Simulation summary

Fr₂Sr₂BiSb (P4mm) by r²SCAN shifted to the HSE06 gap+SOC => n(E ⊥ c) at 589 nm 3.26, refractive index along the c axis at 589 nm 3.23
Ba3U2NpO9 (C2/m) by r²SCAN+U shifted to the HSE06 gap => real part of the refractive index at 589 nm with the electric field 44° off the a axis 2.13, refractive index at 589 nm at 43° to the c axis 2.22, real part of the refractive index for E ∥ b at 589 nm 2.23
CuHgF₄ (I4/mcm) by r²SCAN shifted to the HSE06 gap => n(E ⊥ c) at 589 nm 1.69, refractive index along the c axis at 589 nm 1.73
CaMgSnCl₆ (P3̄1c) by r²SCAN+rVV10 shifted to the HSE06 gap => n(E ⊥ c) at 589 nm 1.94, refractive index along the c axis at 589 nm 1.92
C₂H₇O₈P₂Yb (P1̄) by r²SCAN+rVV10 shifted to the HSE06 gap => refractive index at 589 nm at 31° to the c axis 1.57, refractive index at 589 nm nearly normal to the ac plane 1.58, real part of the refractive index at 589 nm with the electric field 37° off the a axis 1.62
LiPtIO6 (P-31c) by r²SCAN shifted to the HSE06 gap => n(E ⊥ c) at 589 nm 2.32, refractive index along the c axis at 589 nm 2.00
HgTiI3 (P-6c2) by r²SCAN+U+rVV10 shifted to the HSE06 gap => n(E ⊥ c) at 589 nm 2.55, refractive index along the c axis at 589 nm 2.71
Sr₂NdCu₂GaO₇ (Ima2) by r²SCAN shifted to the HSE06 gap => n_a(589 nm) 1.96, real part of the refractive index for E ∥ b at 589 nm 2.40, refractive index along the c axis at 589 nm 2.37
Sr₄CoO₆ (R3̄c) by r²SCAN+U shifted to the HSE06 gap => n(E ⊥ c) at 589 nm 2.28, refractive index along the c axis at 589 nm 2.30
LiSnSbCl6 (P312) by r²SCAN+rVV10 shifted to the HSE06 gap => n(E ⊥ c) at 589 nm 2.31, refractive index along the c axis at 589 nm 2.33
KGdMnS₃ (Cmcm) by r²SCAN+rVV10 shifted to the HSE06 gap => n_a(589 nm) 2.37, real part of the refractive index for E ∥ b at 589 nm 2.15, refractive index along the c axis at 589 nm 2.40
PbInClF₂ (P2₁/m) by r²SCAN+rVV10 shifted to the HSE06 gap => refractive index at 589 nm at 33° to the c axis 2.10, real part of the refractive index at 589 nm with the electric field 48° off the a axis 2.14, real part of the refractive index for E ∥ b at 589 nm 2.16